crystal, space group, theory, remark, mixing enthalpy with respect to Fm-3m AlN and Fm-3m AlAs [meV atom⁻¹]
cubic Al4As3N, Pm-3m, vdW-DF-cx, doubtful: it includes the strain energy of another functional's geometry, 503.1